First-principles data

When BeHg3S2Se2 in Cmm2 is calculated with PET-MAD-S 1.6 (machine-learned potential) (remark: without LO-TO splitting), the highest optical phonon frequency at Γ is 523 cm^-1.